Computed values

- InGaZnO4 (amorphous, quench rate = 270 K/ps), O atom (bonded to 2 In and 1 Zn; 3.05 Å from the defect) at an O vacancy holding two H (charge +2; as one H on metal and a hydroxyl; the missing O was bonded to 3 Zn; nearest metals Zn at 1.8 Å, Zn at 2.2 Å, Zn at 2.5 Å, Zn at 3.2 Å and In at 3.7 Å): HSE06 on r²SCAN geometries (remark: such values missed their lab check; a learned potential made the glass) C_Q(¹⁷O) 4.12 MHz